First-principles data

HCOOH adsorbed on α-cristobalite SiO$_2$(101) with 2.4 –OSi(CH3)3 and 2.4 –OH per nm² (molecular adsorbate, areal density 0.61 nm⁻²) was studied in HSE06-D3//r2SCAN+rVV10 (remark: not checked against measurements; distant slab atoms move, so it may depend on the cell's size; one of several forms of this termination; at best metastable, as a reacted form is lower in r2SCAN+rVV10), where its adsorption energy (negative if bound) equals -0.73 eV.